Computed values

| compound | case | method | remark | XPS chemical shift of Co 2p3/2 from the substrate component [eV] |
|---|---|---|---|---|
| adsorbate-free Co(0001) | surface Co atom (bonded to 9 Co, and to N of the adsorbate; 0.2 Å above the adsorbate-free surface's top heavy atom; one of 2 alike) beside intact adsorbed benzotriazole, surface concentration Γ = 1.19 nm⁻² | RPBE ΔSCF on r²SCAN+rVV10 geometries | its lab check passed, but had no case like this; about the mean of a spin-split line | -0.15 |
| Si-terminated bare CoSi$_2$(111) surface (outermost trilayer Si-Co-Si) | surface Co atom (bonded to 7 Si, and to W of the adsorbate; 0.4 Å below the adsorbate-free surface's top heavy atom) beside intact adsorbed WCl5, surface concentration Γ = 0.91 nm⁻² | PBEsol ΔSCF on r²SCAN+rVV10 geometries | its lab check passed, but had no case like this; may be in another magnetic state; at best metastable, as a reacted form is lower | 0.14 |